DFT results

Within RPBE//rev-vdW-DF2, COH on η2-CuAl(001) with mixed Al/Cu termination (cell axes ordered b < c < a) (remark: the same calculation in rev-vdW-DF2 missed its lab check) is found to have a formation energy w.r.t. CH4(g) + H2O(g) + H2(g) of 3.26 eV.

Within r2SCAN on HSE06 geometries, C on Si's site next to Ti on Si's site in β-Si3N4 (space group P63/m) (charge -1, spin 1/2, about Cs symmetry, nucleus: N with 1 C at 1.34 Å, 1 Si at 1.71 Å and 1 Ti at 1.99 Å, 1.99 Å from the atom with the most spin) (remark: in a test radical the isotropic part was over 25% off the all-electron value) is found to have an isotropic ¹⁴N hfcc of -0.97 MHz and a ¹⁴N dipolar HFCC A_dip (A∥ = A_iso + 2A_dip) of -0.55 MHz.

Within DD-r2SCAN, the N-vacancy pair (N(As)–V(As)) in GaAs (total magnetization (μB): 0 for q = +1, 1 for q = 0) (remark: one charge is never the lowest (negative U)) is found to have a (+/0) donor level above the valence band of 0.75 eV and a (+/0) donor level below the conduction band of 0.59 eV.

Within ωB97X-D3(BJ), the gas-phase protolysis Sn(CH3)4 + HBr → Sn(CH3)3Br + CH4 is found to have an entropy of activation at 298 K and 1 bar (singlet pathway, from separated reactants) of -133.3 J/(mol K) and a ZPE correction to the singlet barrier height measured from the isolated reactants of 2.3 kJ mol⁻¹.

Within PBEsol ΔSCF on r2SCAN+rVV10 geometries, a surface Hf atom (bonded to 4 F and O, and to 2 N of the adsorbate; 0.3 Å above the adsorbate-free surface's top heavy atom) beside intact adsorbed Sn(NMe2)4 on fluorinated (-111) surface of monoclinic HfO2 with 18.3 F atoms per nm² (areal coverage of 0.76 per square nanometer) (remark: its lab check passed, but had no case like this; the surface is metastable, as it has a lower form; its calibration, in a metal, may not carry over; a bond of the surface opens; less sure, as electrons probably drifted into a level that the hole pulls down; less sure for a transition metal in a compound) is found to have a Hf 4f7/2 core-level binding energy (CLBE, from the surface's pre-adsorption vacuum level, aligned to one measured peak) of 24.10 eV.

Within r2SCAN+rVV10//rev-vdW-DF2, decomposition of surface-bound CF into carbon and F adatoms on Ir(100) (remark: not checked against measurements) is found to have a ΔE_rxn (species adsorbed separately) of -0.15 eV.

C6H6-precovered Mo(321) (1.2 C6H6 per nm²) with adsorbed OH (simulation cell of 1.67 nm² in the surface plane) was studied in RPBE//rev-vdW-DF2 (remark: the same calculation in rev-vdW-DF2 missed its lab check on clean surfaces), where its reaction energy of formation from gaseous H2O and gaseous H2 equals -1.30 eV.

Zr on Y's site next to interstitial O in cubic Y2O3 (space group Ia-3) (charge 0, spin 1/2, on the Y site with 6 O at a mean 2.28 Å, about C1 symmetry, nucleus: Y with 7 O at 2.23 to 2.52 Å, 2.52 Å from the atom with the most spin) was studied in HSE06 (remark: this charge is never the stable one; the isotropic part lacks core polarization), where its A_iso(⁸⁹Y) equals -0.37 MHz and its ⁸⁹Y dipolar hyperfine coupling constant T (A∥ = A_iso + 2T) equals -1.40 MHz.